DFT results

NiAgCu₂ (P2, no. 3), (001)-plane biaxial strain: +3% | r²SCAN | calculated band gap 0.00 eV